Simulation summary

According to DFT-HSE06, triclinic C15H12Ag2N4O6S (P-1) has a computed direct gap Eg^dir of 3.51 eV and a computed band gap including spin-orbit coupling of 3.46 eV.
According to DFT-HSE06, orthorhombic LiKGeO3 (Cmcm) has a computed direct gap Eg^dir of 5.42 eV and a computed band gap including spin-orbit coupling of 5.38 eV.